1. Ti(NH$_{3}$)Cl$_{4}$* dissociation to Ti(NH$_{2}$)Cl$_{4}$* + H* on the TiN(100) surface exposing both N and Ti: harmonic transition-state theory on RPBE//rev-vdW-DF2 (remark: a much lower path may exist) log10 k$_{fwd}$ (s⁻¹) at 200 °C -5.6, log10 k$_{fwd}$ (s⁻¹) at 300 °C -2.5, log10 k$_{fwd}$ (s⁻¹) at 400 °C -0.4, base-10 logarithm of the per-site reverse rate constant in s⁻¹ at 300 °C and unit coverages 4.3
2. the reaction CCHCHCCHCC* → CCHCHC* + CHCC* on Mo(110): harmonic transition-state theory on r²SCAN+rVV10//rev-vdW-DF2 (remark: the same calculation in rev-vdW-DF2 missed its lab check on barriers) log10 k$_{fwd}$ (s⁻¹) at 200 °C 2.4, log10 k$_{fwd}$ (s⁻¹) at 300 °C 4.4, log10 k$_{fwd}$ (s⁻¹) at 400 °C 5.7, base-10 logarithm of the per-site reverse rate constant in s⁻¹ at 300 °C and unit coverages 1.4
3. SiCl2CH3(ads) → SiClCH3(ads) + Cl(ads) on Si-terminated IrSi(011) (axes b < a < c): harmonic transition-state theory on RPBE//rev-vdW-DF2 log10 k$_{fwd}$ (s⁻¹) at 200 °C 12.1, log10 k$_{fwd}$ (s⁻¹) at 300 °C 12.2, log10 k$_{fwd}$ (s⁻¹) at 400 °C 12.2, base-10 logarithm of the per-site reverse rate constant in s⁻¹ at 300 °C and unit coverages 6.5
4. splitting of RhH(CO)$_{2}$* into co-products RhH(CO)* and CO* on the (111) face of rhodium: harmonic transition-state theory on r²SCAN+rVV10//rev-vdW-DF2 (remark: the same calculation in rev-vdW-DF2 missed its lab check on barriers; the slab's lower magnetic state isn't used) log10 k$_{fwd}$ (s⁻¹) at 200 °C 9.8, log10 k$_{fwd}$ (s⁻¹) at 300 °C 10.4, log10 k$_{fwd}$ (s⁻¹) at 400 °C 10.8, base-10 logarithm of the per-site reverse rate constant in s⁻¹ at 300 °C and unit coverages 10.3
5. reaction Ti(C2H5)CpCl2* → Ti(C2H4)CpCl2* + H* on Al-terminated γ-TiAl(110): harmonic transition-state theory on r²SCAN+rVV10//rev-vdW-DF2 (remark: the same calculation in rev-vdW-DF2 missed its lab check on barriers; the energy of spin polarization is rev-vdW-DF2's; the barrier may be too low, as DFT didn't follow the whole path; the barrier may be far too high, as the path may not begin at the reactant's lowest pose; the slab's lower magnetic state isn't used) log10 k$_{fwd}$ (s⁻¹) at 200 °C 1.8, log10 k$_{fwd}$ (s⁻¹) at 300 °C 3.6, log10 k$_{fwd}$ (s⁻¹) at 400 °C 4.9, base-10 logarithm of the per-site reverse rate constant in s⁻¹ at 300 °C and unit coverages 4.4
6. the reaction Ta(CH3CH(CH2)CH3)(CH3)3Cl* → Ta(CH3)3Cl* + CH3CH(CH2)CH3* on Al-terminated Al3Ta(110): harmonic transition-state theory on RPBE//rev-vdW-DF2 log10 k$_{fwd}$ (s⁻¹) at 200 °C 8.2, log10 k$_{fwd}$ (s⁻¹) at 300 °C 9.0, log10 k$_{fwd}$ (s⁻¹) at 400 °C 9.5, base-10 logarithm of the per-site reverse rate constant in s⁻¹ at 300 °C and unit coverages -6.0
7. the reaction RuO(tmm)* → RuO* + tmm* on Ru(10-11), tmm: trimethylenemethane: harmonic transition-state theory on rev-vdW-DF2 (remark: this method missed its lab check on barriers; DFT didn't follow the whole path) log10 k$_{fwd}$ (s⁻¹) at 200 °C 6.3, log10 k$_{fwd}$ (s⁻¹) at 300 °C 7.5, log10 k$_{fwd}$ (s⁻¹) at 400 °C 8.3, base-10 logarithm of the per-site reverse rate constant in s⁻¹ at 300 °C and unit coverages 8.2
8. reaction Mo(N(CH3)2)(NH2)* → Mo(N(CH3)2)(NH)* + H* on Mo/N-terminated β-Mo2N(001): harmonic transition-state theory on optB88-vdW//rev-vdW-DF2 (remark: the same calculation in rev-vdW-DF2 missed its lab check on barriers) log10 k$_{fwd}$ (s⁻¹) at 200 °C 1.4, log10 k$_{fwd}$ (s⁻¹) at 300 °C 3.5, log10 k$_{fwd}$ (s⁻¹) at 400 °C 5.0, base-10 logarithm of the per-site reverse rate constant in s⁻¹ at 300 °C and unit coverages 1.7